Computed values

At the GGA-PBEsol level, the band of the Si-O stretch of OH bonded to Si (mixed with the motion of the slab's own bonds; the lower in wavenumber of 2 such; one mode per cell) at the reacting site before the step O-H* + O-HfI3* → (O)2HfI2* + HI (earlier: HfI4 binds at O-H and loses I as HI) on amorphous SiO2 with 4.1 OH per nm² (1.5 nm² cell) (remark: not checked against measurements; one small patch, and a learned potential made the glass) shows an absolute IR intensity A per cell (E-field perpendicular to the surface) of 24 km/mol.